First-principles data

rev-vdW-DF2 predicts that the reaction MoH2(cyclo[CCHCHCHCH])(Cp)* → MoH2(Cp)* + cyclo[CCHCHCHCH]* on Mo(110) (remark: this method puts whole depositions too far uphill) has a reaction energy (each species adsorbed separately) of 0.12 eV.
RPBE//rev-vdW-DF2 gives the reaction CH3CH2CH2* → CH3CHCH2* + H* on Ru(10-11) (remark: not checked against measurements) a reaction energy (each species adsorbed separately) of -0.36 eV.